Calculated properties

We ran DFT-PBEsol on CuPt-type GaAs₀.₅Sb₀.₅ (at a pressure of 4.5 GPa) and found that its density of states within about 0.2 eV of the Fermi level is 0.019 states/eV per atom.
We ran DFT-PBEsol on As2 Cd1 Si1 [R3m] (+1.2% biaxial strain parallel to (0001)) and found that its density of states within about 0.2 eV of the Fermi level is 0.279 states/eV per atom, its energy relative to the unstrained cell is 2.240 meV/atom and its mean in-plane stress, positive in tension is 1.258 GPa.
We ran LAK on P1 Sb1 Sr1 [P4/nmm] (remark: doubtful: the k-mesh, or the interpolation on it, may be too coarse) and found that its density of states within about 0.2 eV of the Fermi level is 0.097 states/eV per atom.
When ordered ZrS₁.₅Se₀.₅ [P3m1] is calculated with LDA (VWN) (remark: doubtful), the density of states within about 0.2 eV of the Fermi level is 0.235 states/eV per atom.
When NbMoN2 [P-3m1] (-4.5% uniaxial strain along [0001]) is calculated with DFT-PBEsol, the density of states within about 0.2 eV of the Fermi level is 0.381 states/eV per atom, the mean Fermi velocity is 6.081 10⁵ m/s, the energy relative to the unstrained cell is 49.87 meV/atom and the uniaxial stress, positive in tension is -34.75 GPa.
We ran DFT (LDA) on ordered Hg₀.₅Zn₀.₅Te [R3̄m] and found that its density of states within about 0.2 eV of the Fermi level is 0.528 states/eV per atom and its mean Fermi velocity is 6.467 10⁵ m/s.
We ran DFT-PBEsol on Fe2CoNi2 [I4mm] and found that its density of states within about 0.2 eV of the Fermi level is 1.040 states/eV per atom, its spin polarisation near the Fermi level is -68.81 % and its largest spin moment on one atom is 2.707 μB.
When Rh2 Sb1 [Fm3̄m] is calculated with vdW-DF-cx, the density of states within about 0.2 eV of the Fermi level is 0.445 states/eV per atom, the mean Fermi velocity is 6.680 10⁵ m/s, the shear modulus (Hill average) is 45.60 GPa, the Young's modulus (Hill average) is 125.1 GPa, the elastic constant C11 is 232.3 GPa and the elastic constant C12 is 128.6 GPa.